DFT results

[r2SCAN] K3Ca2Cu2 [P-6m2, no. 187]: E_f = -0.02 eV/atom
[r²SCAN+rVV10] AgLuSe2 [P3m1, no. 156]: E_f = -1.33 eV/atom